Computed values

Formula; Case; Functional; Remark; Energy of the segregated solute minus that of the solute on a substitutional site in bulk RhAl [eV]
Ti_Rh at the Σ3 (111)[1-10] STGB in CsCl-type RhAl; substituting on the most compressed Rh site, one solute atom per 0.61 nm²; DFT-r2SCAN; not checked against measurements; -0.86